At the r²SCAN level, a (10-1)-oriented Ba₂Mg₃F₁₀ surface in C2/m shows a surface energy of 0.70 J/m².
At the r²SCAN level, a (010)-oriented Ge₂N₃H surface in Cmc2₁ shows a surface energy of 1.51 J/m².
According to r²SCAN, a (310)-oriented gamma-tin nitride surface (remark: may be polar) has a surface energy of 1.98 J/m².
At the r²SCAN level, a (210)-oriented double perovskite K₂LiInF₆ surface shows a surface energy of 0.50 J/m².
According to r²SCAN, a (110)-oriented AcGe₂ surface in I4₁/amd has a surface energy of 0.67 J/m².
According to r²SCAN, a (110)-oriented Fe₃Co surface in P4/mmm has a surface energy of 2.79 J/m².
At the r²SCAN level, a (001)-oriented K₃Nb₈O₁₀F₄ surface in P4mm shows a surface energy of 0.21 J/m².
According to r²SCAN, a (011)-oriented Zr₄AlC₂ surface in Cmcm has a surface energy of 2.05 J/m².
According to r²SCAN, the (100) surface of Th5BS4 in I4/m has a surface energy of 1.18 J/m².
At the r²SCAN level, a (001)-oriented Tc₃Co₄Si surface in I4/mmm shows a surface energy of 2.39 J/m².
At the r²SCAN level, a (10-11)-oriented hexagonal tantalum disilicide surface shows a surface energy of 1.99 J/m².
At the r²SCAN+rVV10 level, the (11-20) surface of Mg6NiTe2 in P-62m shows a surface energy of 0.51 J/m².
At the r²SCAN level, a (001)-oriented Ag₂Ga₂Te₃Se surface in C2 shows a surface energy of 0.32 J/m².
According to r²SCAN, a (11-23)-oriented Ca₄CdS₅ surface in R3m has a surface energy of 0.60 J/m².
According to r²SCAN, a (10-10)-oriented MgZn₄O₅ surface in P3m1 has a surface energy of 1.20 J/m².
According to r²SCAN, a (001)-oriented Ba₃Ti₃O₈ surface in C2/m has a surface energy of 0.86 J/m².